DFT results

Bi substituting for Au in B11 AuTi (P4/nmm, tetragonal) (1 of 16 replaced) was studied in HSE06, where its substitution energy equals 1.19 eV.
A neutral Mg-on-Ru antisite in MgRuAs (Pnma) (24-atom cell) was studied in LDA, where its D(E) averaged from about 0.4 eV below to about 0.4 eV above EF equals 0.426 states/eV per atom.
Within r²SCAN+rVV10, TaVPd6 (P4/mmm) is found to have a D(E) averaged from about 0.4 eV below to about 0.4 eV above EF of 0.421 states/eV per atom and a maximum site-projected spin moment of 2.195 μ_B.
Within HLE17, GaHf3N2 (P63/mmc, hexagonal) is found to have a D(E) averaged from about 0.4 eV below to about 0.4 eV above EF of 0.393 states/eV per atom.
Within PBEsol, Na substituting for K (next to 6 Bi and 8 K) in K5AuBi2 (R-3m) (1 in 20) is found to have a substitution energy of 0.31 eV.
Cu substituting for V (site 1 of 3) in V5S8 (C2/m) (1 in 10) was studied in PBEsol, where its unit-cell parameter a equals 11.09 Å, its lattice parameter b equals 6.494 Å, its unit-cell parameter c equals 7.767 Å, its average of the 6 shortest interatomic distances from the doping site equals 2.391 Å and its ΔV/V (per-atom volumes) equals 0.182 %.
Ge3SeTe2 (11-20) (P3m1, trigonal) (slab thickness = 8.2 Å) was studied in r2SCAN, where its electron affinity χ equals 4.08 eV.
Within r2SCAN, a (10-10)-oriented film of Al3Nb2Ru (~13 Å thick, indexed on the ordered crystal's axes, outermost Al replaced by Si) is found to have a D(E) averaged from about 0.2 eV below to about 0.2 eV above EF of 0.578 states/eV per atom.
P substituting for S in CsYbS2 (P63/mmc) (1 in 16) was studied in PBEsol, where its D(E) averaged from about 0.4 eV below to about 0.4 eV above EF equals 3.012 states/eV per atom.
Within HSE06, Te substituting for Bi in RbInBiH (R3m) (1 in 8) is found to have a calculated occupied-unoccupied gap of 0.000 eV.
Al substituting for Sn in Cu10Sn3 (P63/m, hexagonal) (1 of 6 replaced) was studied in r2SCAN, where its unit-cell parameter a equals 7.226 Å, its unit-cell parameter c equals 7.836 Å, its average of the 13 shortest interatomic distances from the doping site equals 2.686 Å and its ΔV/V (per-atom volumes) equals -1.842 %.
Within HSE12, a neutral Hf vacancy (site 3 of 3) in a sheet of ordered HfS0.5Se1.5 (supercell of 36 atoms) (remark: doubtful) is found to have an electron affinity χ of 6.22 eV.
Within r²SCAN+D3(BJ), a neutral In vacancy in ordered In0.5Ga0.5P (R-3m, rhombohedral) (supercell of 32 atoms) (remark: doubtful: the moment doesn't fit the electron count, so bands are partly filled on this k-mesh) is found to have a cell spin magnetic moment of 0.556 μ_B and a maximum site-projected spin moment of 0.068 μ_B.
The (100) surface of InAl4P2As3 (Imm2) (6.0 Å film) was studied in r2SCAN, where its electron affinity χ equals 4.93 eV.
F6InMnV (11-20) (P312, trigonal) (slab thickness = 5.5 Å) was studied in HSE06, where its total magnetic moment per atom equals 0.78 μ_B/atom.
Sb substituting for S in Mo3NbSSe7 (P3m1, trigonal) (1 of 4 replaced) was studied in SCAN+rVV10, where its D(E) averaged from about 0.4 eV below to about 0.4 eV above EF equals 0.286 states/eV per atom.
CuZrBr6 (C2) was studied in LDA, where its maximum site-projected spin moment equals 0.357 μ_B.
Nb substituting for Si in ε-FeSi-type NiSi (1 of 16 replaced) was studied in PET-OMAD-S (machine-learned potential), where its substitution energy equals -0.11 eV.
HgS3Se2Zn4 (100) (Imm2, orthorhombic) (slab thickness = 7.9 Å) was studied in HISS, where its electron affinity χ equals 3.76 eV.
Within rSCAN, CPbSn2 (Pmn21, orthorhombic) is found to have a calculated bandgap of 0.00 eV.
MnPd4 (001) (I4/m, tetragonal) (slab thickness = 5.9 Å) was studied in PET-OMat-S (machine-learned potential) (remark: not the ground state), where its surface energy per unit area equals 1.53 J/m^2.
A neutral Rb-on-K antisite in Rb2KNbO4 (I-42m) (32-atom cell, from the pure elements) was studied in HSE06 (remark: doubtful: it includes the strain energy of another functional's geometry), where its E_f equals 0.09 eV.
Within HSE06, Br4Cs2Pb (100) (C2/m, monoclinic) (slab thickness = 12.5 Å) is found to have an avg. NN distance rNN of 3.209 Å, a film thickness (nucleus to nucleus) of 10.80 Å and a shortest interatomic distance of 2.994 Å.
LaGa2Si2 (P-3m1) was studied in PET-OMAD-S (machine-learned potential), where its ΔEf equals -0.40 eV/atom.